Computed values

[HISS] Pd2NiF8 in C2/m, no. 12, (100) surface, 4.5 Å film (remark: not the ground state; doubtful): magnetization M = 0.18 Bohr magnetons per atom
[r2SCAN+rVV10] LiFeAl2O6 in C2/m, (010) surface, 4.2 Å film (remark: not the ground state): magnetization M = 0.30 Bohr magnetons per atom
[HSE06] Ta3WMn2, (101)-oriented slab, about 12 Å thick ({310} on the underlying cubic axes), with Cr for the outermost Mn: magnetization M = 0.29 Bohr magnetons per atom
[LDA] MnCo4Ga5 in P4/mmm, no. 123: magnetization M = 0.23 Bohr magnetons per atom
[HSE06] Fe2PdMnCo5 in Cm, no. 8: magnetization M = 2.18 Bohr magnetons per atom
[optPBE-vdW] U2Co3Si in P63/mmc, no. 194, (10-10) surface, 13.1 Å film: magnetization M = 0.13 Bohr magnetons per atom
[HSE06] Ni5AuInCo in Immm, no. 71: magnetization M = 0.60 Bohr magnetons per atom
[GGA-PBEsol] Co3Zn in R-3m, no. 166, (10-10) surface, 5.8 Å film: magnetization M = 1.19 Bohr magnetons per atom
[PBEsol+SOC] NbAu4, (0001)-oriented slab, about 12 Å thick ({111} on the underlying cubic axes), with Ni for the outermost Au (remark: doubtful): magnetization M = 0.22 Bohr magnetons per atom
[GGA-PBEsol] CoOsF6 in R-3, no. 148, (11-20) surface, 5.2 Å film: magnetization M = 0.88 Bohr magnetons per atom
[HSE06] NiRhF6 in R-3, no. 148, (10-10) surface, 4.3 Å film: magnetization M = 0.38 Bohr magnetons per atom
[GGA-PBEsol] Co5Pt4Ni4 in I4/m, no. 87: magnetization M = 1.00 Bohr magnetons per atom